Calculated properties

AlGaSi2O6 in P31m by MACE-MPA-0+D3(BJ) (machine-learned potential) -> ΔHf -2.63 eV/atom
Be4Si3CN8 in C2 by PBEsol -> ΔHf -1.00 eV/atom
CaKP in P4/nmm by LDA (remark: doubtful: it includes the strain energy of another functional's geometry) -> ΔHf -0.68 eV/atom
Al2NaKPo3Te in C2 by r2SCAN -> ΔHf -0.72 eV/atom
HgZn2Se3 in Imm2 by r2SCAN -> ΔHf -0.64 eV/atom
CuRhMo2 in Pmmm by r2SCAN -> ΔHf 0.03 eV/atom
InPdCuLa in R3m by PBEsol -> ΔHf -0.49 eV/atom
InLi2Ca in Fm-3m by RPA@r²SCAN -> ΔHf -0.27 eV/atom
Zn3BeSeS3 in Pmm2 by PET-MAD-S 1.6+D3(BJ) (machine-learned potential) -> ΔHf -1.05 eV/atom
InAgC4P2N2 in Cmm2 by r2SCAN -> ΔHf 0.77 eV/atom
Al2Sr3Se6 in I4/mmm by vdW-DF-cx -> ΔHf -1.53 eV/atom
CuAu3 in P63/mmc by MACE-MPA-0 (machine-learned potential) -> ΔHf -0.01 eV/atom [experimental value: CuAu3 (phase not stated): formation enthalpy -16.1 kJ/mol (298 K)]